Computed values

Rb2AgHoF6 (P4/mcc, #124) by SevenNet-0 (machine-learned potential) -> highest zone-centre vibration of the computed cell 505.4 cm⁻¹, energy relative to the I4/m order 18.64 meV/atom
CsRbSnI6 (P42/mmc) by LDA -> highest zone-centre vibration of the computed cell 160.0 cm⁻¹, energy relative to the F-43m order 0.341 meV/atom
Li2TeCl6 (P-31m, #162), ordered P-31m structure with 33% unlike-atom pairs by PET-OMat-S+D3(BJ) (machine-learned potential) -> highest zone-centre vibration of the computed cell 266.6 cm⁻¹, energy relative to the P-31m order with 67% unlike pairs 365.1 meV/atom
NbIrCuAl (P-43m) by PET-OMAD-S (machine-learned potential) -> highest zone-centre vibration of the computed cell 333.3 cm⁻¹, energy relative to the F-43m order 31.55 meV/atom
AlGaB4 (C2/m) by SevenNet-l3i5 (machine-learned potential) -> highest zone-centre vibration of the computed cell 888.1 cm⁻¹, energy relative to the Immm order -2.413 meV/atom
AmP (R-3m, #166) by PBEsol (remark: not the ground state) -> highest zone-centre vibration of the computed cell 248.5 cm⁻¹, largest spin moment on one atom 5.795 μB
rutile (TiO2) by PBEsol -> highest zone-centre vibration of the computed cell 795.2 cm⁻¹
KAlSeTe (P2221, #17) by PET-OMat-S (machine-learned potential) -> highest zone-centre vibration of the computed cell 365.8 cm⁻¹, energy relative to the I212121 order -3.983 meV/atom
Mo2CrRuN4 (P-3m1), P-3m1 order with 9% unlike pairs by PET-OMat-S (machine-learned potential) -> highest zone-centre vibration of the computed cell 591.8 cm⁻¹, energy relative to the P-3m1 order with 18% unlike pairs 92.44 meV/atom
CuAu3Ag2In4Sn2 (Amm2, #38) by PBEsol -> highest zone-centre vibration of the computed cell 186.8 cm⁻¹
KMoOsO6 (P-31m, #162) by CHGNet 0.3.0 (machine-learned potential) -> highest zone-centre vibration of the computed cell 621.1 cm⁻¹, energy relative to the P312 order -3.464 meV/atom
B2PN (Pm, #6) by GFN1-xTB (tight binding) -> highest zone-centre vibration of the computed cell 1192 cm⁻¹, energy relative to the Amm2 order 7.621 meV/atom